Simulation summary

DFT-r2SCAN predicts that CeO2 in Fm-3m (fluorite, sheared on the (001) plane in the [110] direction, all other stresses relaxed to zero) (remark: past the first instability in r2SCAN) has a separation of the cerium–oxygen neighbours most extended by the load when sheared to 24.5% strain of 2.667 angstrom, a separation of the cerium–oxygen neighbours most extended by the load when sheared to 28% strain of 2.729 angstrom, a separation of the cerium–oxygen neighbours most extended by the load when sheared to 29.8% strain of 2.768 angstrom, a separation of the cerium–oxygen neighbours most extended by the load when sheared to 31.5% strain of 2.802 angstrom and a separation of the cerium–oxygen neighbours most extended by the load when sheared to 35% strain of 2.887 angstrom.